First-principles data

* O3-TiLiS2, substitutional bromine impurity at the sulfur site, x_Br = 12.5%: r²SCAN-L average DOS within approximately ±0.4 eV of the Fermi level 0.582 states/eV per atom
* CsGeSb (Cmc2_1, orthorhombic): r²SCAN volume 37 A^3/atom
* Ni4Pd2Pt (11-20) surface (R3m, rhombohedral), 6.6 Å thick: r²SCAN+rVV10 net magnetic moment μ 0.7 Bohr magnetons per atom
* Ga2ZnSiAs4 (I-42m, tetragonal): r²SCAN (remark: doubtful) electron effective mass m* 0.08 m_e
* MnSi2 (I4/mmm, tetragonal): LDA (VWN) net magnetic moment μ 0.3 Bohr magnetons per atom
* Cd3BeS4 (100) surface (I-42m, tetragonal), 14.0 Å thick: PBEsol computed direct band gap 0.759 eV
* GaIn2As3 (C222_1, orthorhombic): PBEsol computed bandgap energy 0.0 eV
* GaZnBa (010) surface (Pnma, orthorhombic), 7.3 Å thick: HSE06 electron work function 2.8 eV
* RaSrBr4 (R-3m), neutral Ra interstitial, 24-atom cell: MS0 computed largest spacing between adjacent energy levels near the Fermi level 4.352 eV, computed occupied-unoccupied gap 0.162 eV
* SnMn2MgO6 (R3, rhombohedral), neutral tin-on-manganese antisite (site 1 of 2), 40-atom cell, chemical potentials of the pure elements: HSE06 (remark: doubtful: it includes the strain energy of another functional's geometry) formation energy E_f 0.2 eV
* Pt7Ti (100) surface (I4/mmm, tetragonal), 9.7 Å thick: HSE06 electron work function 5.2 eV
* ordered Hf0.5Ti0.5PtS4 (P2/m, monoclinic): mBJ computed bandgap energy 1.2 eV